[PBEsol ΔSCF on HSE06 geometries] SiO2 on Si(001), Si atom (bonded to 1 F at 1.57 Å and 3 O at 1.60 Å; bonded to the added F; 3.7 Å into the amorphous SiO2 from the interface) at an O dangling bond (backed by one Si) with F in place of the O (charge 0; 3.9 Å into the amorphous SiO2 from the interface) in a stack (remark: atoms' shifts narrowly missed their lab check; one small model of the interface; the frozen core made Si's shifts 12% too large in test molecules; includes this model's interface dipole): Si 2p XPS chemical shift from the mean binding energy inside the defect-free silicon = 4.01 eV, ΔE_init(Si 2p) relative to the mean binding energy inside the defect-free Si = 1.53 eV, screening contribution to the Si 2p binding-energy shift with respect to the average inside the silicon without the defect = 2.48 eV
[r2SCAN ΔSCF] diamond cubic Si (Fd-3m), S on Si's site next to interstitial Cl, charge +1, atom: Si with 3 Si at 2.33 to 2.38 Å, 1 S at 2.34 Å and 1 Cl at 3.00 Å, 2.3 Å from the defect (remark: such values missed their lab check; one k-point can split like atoms by about 0.3 eV; the frozen core may make Si's shifts 10 to 20% too large): Si 2p XPS chemical shift relative to the defect-free host = 1.01 eV, initial-state Si 2p binding-energy shift with respect to the pristine crystal = 1.11 eV, final-state relaxation contribution to the Si 2p BE shift from the perfect-lattice value = -0.10 eV
[PBEsol ΔSCF on HSE06 geometries] nitrided SiO2 on the (0001) and (000-1) faces of 4H-SiC, Si atom (bonded to 3 N at 1.81 to 1.82 Å and 1 C at 1.88 Å; 1.4 Å into the 4H-SiC from the interface at the C face (000-1) of 4H-SiC) in a stack (remark: atoms' shifts narrowly missed their lab check; one small model of the interface; the frozen core made Si's shifts 12% too large in test molecules): Si 2p binding energy shift relative to the average inside the 4H-SiC = 1.52 eV, initial-state component of the Si 2p BE shift (vs. mean BE inside the 4H-SiC) = 1.24 eV, total minus initial-state Si 2p core-level shift (both relative to the mean line inside the 4H-SiC) = 0.28 eV
[HSE06 ΔSCF] HfO2 on SiO2 (both amorphous), Si atom (bonded to 3 O at 1.54 to 1.56 Å; 2.2 Å from the defect's centre; 3.6 Å into the amorphous SiO2 from the interface) at an O vacancy (charge +2; 3.1 Å into the amorphous SiO2 from the interface) in a stack (remark: atoms' shifts narrowly missed their lab check; one small model of the interface; includes a wider rearrangement of the stack; the frozen core made Si's shifts 12% too large in test molecules; not converged with the cell's size): Si 2p CLS vs. mean BE inside defect-free a-SiO2 = 2.21 eV
[r2SCAN ΔSCF] beta-Si3N4 (P63/m), interstitial Ir, charge -1, atom: Si with 4 N at 1.76 to 1.86 Å and 1 Ir at 2.29 Å, 2.3 Å from the defect (remark: such values missed their lab check; the frozen core may make Si's shifts 10 to 20% too large): Si 2p XPS chemical shift relative to the defect-free host = -0.91 eV, initial-state Si 2p binding-energy shift with respect to the pristine crystal = -0.59 eV, final-state relaxation contribution to the Si 2p BE shift from the perfect-lattice value = -0.32 eV